DFT results

With r2SCAN+SOC, we obtain for a neutral H interstitial in BaRh2Si9 in P-1 (48-atom cell, from the pure elements) (remark: doubtful: it includes the strain energy of another functional's geometry) a formation energy of 0.60 eV.